Computed values

compound; case; method; remark; Fermi level above the conduction band edge [eV]
R3m phase of InGaZnO4 with tantalum impurities occupying 6.25% of the zinc lattice sites (7.7×10²⁰ per cm³); gallium and zinc occupying different crystal layers, neutral dopant superlattice, r2SCAN cell parameters of the undoped host, site symmetry m (Cs), SOC excluded; DFT-r2SCAN; not checked against measurements; 1.699